Simulation summary

CuB2GeO6 (R-3) was studied in DFT-PBEsol, where its E_form equals -1.81 eV atom⁻¹.
Within DFT-r2SCAN, intermetallic Ti5In2 (C2/m) (under uniaxial strain of -3% in the [001] direction) is found to have a V/N of 18.1 Å^3/atom.
SrTaO3 (Pm-3m) (on the lattice of SrVO3) was studied in DFT-r2SCAN, where its electronic density of states near the Fermi level (within about 0.2 eV) equals 0.184 states/eV per atom.
Within PET-OMat-S (machine-learned potential), intermetallic SrEu4Ag5 (P4/mmm) is found to have a shear modulus (VRH average) of 14.11 GPa, a VRH Young's modulus of 37.21 GPa, an elastic tensor component C11 of 47.55 GPa, an elastic tensor component C12 of 27.42 GPa, an elastic tensor component C13 of 27.61 GPa and an elastic tensor component C33 of 47.05 GPa.
the zirconium titanium platinum selenide Zr2TiPtSe8 (P2/m) (external pressure of 4 GPa) was studied in rev-vdW-DF2, where its electronic density of states near the Fermi level (within about 0.4 eV) equals 0.286 states/eV per atom.
the tungsten manganese aluminum boride WMn2AlB4 (Pmmm) was studied in DFT-PBEsol, where its lowest optical-branch frequency at the BZ center (negative for an imaginary mode) equals 140.5 cm-1.
Within DFT-HSE06, BeCdSiO4 (I-4) (lattice fixed to that of BeCdGeO4) is found to have an elastic tensor component C33 of 110.5 GPa, an elastic tensor component C44 of 69.99 GPa, a Poisson's ratio (Voigt–Reuss–Hill average) of 0.245, a polycrystalline longitudinal sound velocity of 6.468 km s⁻¹, a polycrystalline transverse sound velocity of 3.757 km s⁻¹ and a θ_D from elastic constants of 540.2 K.
hafnium disulphide (Pca2_1) was studied in TPSS, where its electron effective mass m* equals 0.92 mₑ.